First-principles data

We ran r2SCAN+U+rVV10 on ordered TiI₀.₅Cl₁.₅ in Pmn2₁, orthorhombic and found that its m_e* is 6.70 m_0.